We ran DFT-HSE06 on the (11-20) surface of MgPb3S4 (R-3m) (4.0 Å film) and found that its electron affinity χ is 2.5 eV.